First-principles data

compound; space group; theory; enthalpy of formation [eV per atom]
Sc9Ga3O2; P-3m1; r2SCAN; -1.26